Simulation summary

Task: estimate the r2SCAN result for tetragonal Sr2Cu3AgSn4 (P-4m2, no. 115).
Answer: Sn 5p electron count per atom (filled states) 3.3 and occupied Sn 5p band center relative to the Fermi level -2.55 eV

Q: What does r2SCAN give for tetragonal Ca5As3F (I4/mcm, no. 140)?
A: The elastic stiffness constant C11 is 94.8 GPa, the elastic stiffness constant C12 is 23.9 GPa, the elastic stiffness constant C13 is 31.3 GPa, the elastic stiffness constant C33 is 90.8 GPa, the elastic stiffness constant C44 is 27.2 GPa and the elastic stiffness constant C66 is 44.4 GPa.

Q: What does r2SCAN give for orthorhombic YbNiC2 (Amm2, no. 38)?
A: The magnetic moment per atom is 0.09 μ_B/atom.

Q: What does r2SCAN give for orthorhombic MnRhP (Pnma, no. 62)?
A: The cell volume per atom is 13.4 Å³/atom.

Task: estimate the r2SCAN result for monoclinic Ta2SeS2 (P21/m, no. 11).
Answer: G 50.8 GPa, Young's modulus 128 GPa, Poisson's ratio 0.26, ρ 8.86 g/cc, B 86.0 GPa and universal elastic anisotropy index 0.37

Q: What does r2SCAN give for tetragonal Mg4MnPt15 (P4/mmm, no. 123)?
A: The E_f is -0.60 eV/atom.

Q: What does r2SCAN give for rhombohedral Y3Pt7Cu2 (R-3m, no. 166)?
A: The imaginary dielectric function ε2 (interband only) at 3 eV is 13 and the imaginary dielectric function ε2 (interband only) at 5 eV is 5.8.

Q: What does r2SCAN give for orthorhombic Sc4SeS3 (Cmmm, no. 65)?
A: The Sc 3d contribution to N(EF) in states per eV per Sc atom is 0.81, the Se 4p contribution to N(EF) in states per eV per Se atom is 0.074 and the S 3p contribution to N(EF) in states per eV per S atom is 0.045.

Q: What does r2SCAN give for tetragonal CaNi4Si2 (I4/mcm, no. 140)?
A: The nearest-neighbour Ni–Ni distance is 2.33 Å, the shortest Ni–Si bond length is 2.38 Å and the shortest Ca–Ni bond length is 2.84 Å.

Q: What does r²SCAN+rVV10 shifted to the HSE06 gap give for triclinic C18H16BrN (P-1, no. 2)?
A: The RI at 589 nm (vibration direction 34° from a) is 1.68, the index of refraction at 29° to the b-axis for a wavelength of 589 nm is 1.85 and the RI at 589 nm (vibration direction 57° from a) is 2.05.

Task: estimate the r²SCAN+rVV10 result for triclinic La(H2PO2)3·H2O (P-1, no. 2).
Answer: avg. Bader vol. (La) 17.6 Å3, avg. Bader vol. (H) 8.3 Å3, avg. Bader vol. (P) 4.8 Å3 and avg. Bader vol. (O) 16.8 Å3

Task: estimate the r²SCAN+U shifted to the HSE06 gap result for orthorhombic BaCoO2Br (Cmcm, no. 63).
Answer: refractive index n (λ → ∞) 1.86, high-frequency dielectric constant ε∞ 3.47, real refractive index (589 nm) 1.91, long-wavelength refractive-index anisotropy 0.254, double refraction for 589 nm light 0.295 and constringence 24